When a Ga atom (with a share of the trapped electrons; neighbours O at 1.86, 1.89 and 1.91 Å; nearest metal Ga at 2.71 Å; 1.53 Å from the defect) at an O vacancy (charge 0; the missing O was bonded to 1 In, 2 Ga and 1 Zn; nearest metals Ga at 1.5 Å, Ga at 1.7 Å, Zn at 2.2 Å, In at 2.4 Å and Ga at 3.5 Å) in amorphous InGaZnO4 is calculated with HSE06 ΔSCF on r²SCAN geometries (remark: not checked against measurements; a learned potential made the glass), the Ga 2p core-level shift (CLS) from the mean Ga binding energy in the pristine film is -0.53 eV.